Computed values

| crystal | symmetry | case | functional | result |
|---|---|---|---|---|
| cubic TiMnNiAl | F-43m | at 600 K | r2SCAN meta-GGA | phonon frequency below which 50% of the heat is carried for a grain size of 100 nm 170 cm⁻¹; phonon frequency below which 90% of the heat is carried for a grain size of 100 nm 269 cm⁻¹ |
| monoclinic ZnTiAs2O6 | Cm | - | HSE06 hybrid DFT | high-frequency dielectric constant 3.93; refractive index n 1.98; birefringence 0.195; R (below Eg) 0.109; αe 16.1 Å³ per formula unit |
| orthorhombic CaYCuTe2Se | Cmcm | - | r2SCAN+rVV10 and r2SCAN | Fröhlich coupling constant α for electrons 1.14; conduction-band polaron binding energy 28 meV; polaron mass for electrons 0.75 mₑ; Fröhlich α (holes) 0.969; polaron binding energy Ep (holes) 24 meV; polaron-renormalized hole effective mass 0.56 mₑ |
| pyrochlore Pt2In2O7 | - | - | HSE06 hybrid DFT | high-frequency dielectric constant 6.07; refractive index n 2.46; birefringence 0.000; R (below Eg) 0.179; αe 18.7 Å³ per formula unit |